With r2SCAN, we obtain for Sc3WN5 (R-3) a magnetization M of 0.00 μ_B/atom.

With r2SCAN+U, we obtain for orthorhombic LaGaO3 (Pnma) a magnetization M of 0.00 μ_B/atom.

With r2SCAN, we obtain for Na3NbO4 (P4122) a magnetization M of 0.00 μ_B/atom.

Calculations on NaCa6MnW8O32 (P1) with r2SCAN+U+rVV10 (remark: the magnetic order is undecided) yield a magnetization M of 0.08 μ_B/atom.

With r2SCAN, we obtain for Ti24Ge5N21 (P-3m1) a magnetization M of 0.00 μ_B/atom.

With r2SCAN, we obtain for Cu2WMoO8 (P1) a magnetization M of 0.00 μ_B/atom.

Calculations on PbGe53 (F-43m) with r2SCANh yield a magnetization M of 0.00 μ_B/atom.

With r2SCAN, we obtain for TiRhAl5 (P4/mmm) a magnetization M of 0.00 μ_B/atom.

With r2SCAN, we obtain for BaZnSi (I41md) a magnetization M of 0.00 μ_B/atom.

With r2SCAN+U, we obtain for Ba2Fe2O5 (Imma) a magnetization M of 0.00 μ_B/atom.

Calculations on Li2AgSc3S6 (P31m) with r2SCAN yield a magnetization M of 0.00 μ_B/atom.

With r2SCAN+U, we obtain for BaNi4O8 (R-3m) a magnetization M of 0.00 μ_B/atom.

Calculations on Ti3TcRh2 (P4/mmm) with r2SCAN yield a magnetization M of 0.00 μ_B/atom.

With r2SCAN+rVV10, we obtain for Ba2In5As5 (Pnma) a magnetization M of 0.00 μ_B/atom.

With r2SCAN, we obtain for Zr8Ru2N5 (P4/nmm) a magnetization M of 0.00 μ_B/atom.

Calculations on Au2Al3Pb (P4/nmm) with r2SCAN yield a magnetization M of 0.00 μ_B/atom.